DFT results

According to DFT-PBEsol, Er at the Ti position in TiGeO4 (space group P2/c, no. 13) (on 1 of 4 sublattice sites) has a length of lattice vector a of 4.539 Å, a lattice parameter b of 5.437 Å, a unit-cell edge length c of 4.912 Å, an average distance from the dopant site to its 6 nearest neighbors of 2.134 Å and a lattice volume change on a per-atom basis of 4.019 %.
At the DFT (LDA) level, Y6AsPSb4 (space group Cmmm, no. 65) shows an average volume per atom of 26 Å3/atom.
According to hybrid DFT (HSE06), a (110) slab of CaBi (space group P4/mmm, no. 123) (5.2 Å thick film) (remark: doubtful: it includes the strain energy of another functional's geometry) has a surface energy σ of 0.6 J/m^2.
At the DFT (r2SCAN) level, neutral O in an interstitial position in V (vanadium) (space group Pm-3n, no. 223) (vs. pure elements, 32 atoms/cell) shows a ΔEf of -4.0 eV.